DFT results

C2Si in P3m1, Ga atom occupying a C lattice site (GaC) (site 4 of 4), 25% Ga by r²SCAN → mean distance from the doped site to its nearest neighbour 2.098 Å, change in volume per atom 23.74 %
ordered Sn0.5Si0.5O2 in P2, N atom occupying an O lattice site (NO) (site 2 of 6), 4.17% N by GGA-PBE → mean distance from the doped site to its nearest neighbour 1.797 Å, change in volume per atom -0.789 %
BiAuO3 in Ama2, N atom occupying an O lattice site (NO) (1-fold site), 8.33% N by GGA-PBEsol (remark: doubtful) → mean distance from the doped site to its nearest neighbour 1.996 Å
double perovskite Cs2AgInF6 in Fm-3m, O substituting for F, 16.7% O by r²SCAN → mean distance from the doped site to its nearest neighbour 2.013 Å, change in volume per atom -5.084 %
HInO2 in Pmn2_1, P atom occupying an O lattice site (PO) (4-fold site), 1 in 16 by GGA-PBE (remark: doubtful) → mean distance from the doped site to its nearest neighbour 1.953 Å
CsRbSnI6 in F-43m, Te atom occupying an I lattice site (TeI), 16.7% Te by GGA-PBEsol → mean distance from the doped site to its nearest neighbour 2.872 Å, change in volume per atom -5.686 %
Sb3GaSe4Te2, Br atom occupying a Se lattice site (BrSe) (site 1 of 4) in a sheet, 1 in 8 by GGA-PBE → mean distance from the doped site to its nearest neighbour 2.447 Å
CuCNSe in R3m, Cl atom occupying a Se lattice site (ClSe), 1 in 8 by GGA-PBEsol → mean distance from the doped site to its nearest neighbour 1.602 Å, change in volume per atom 4.152 %
ordered PbZr0.5Ti0.5O3 in P4mm, Cl atom occupying an O lattice site (ClO) (next to 1 Zr), 16.7% Cl by GGA-PBE → mean distance from the doped site to its nearest neighbour 2.485 Å, change in volume per atom 42.04 %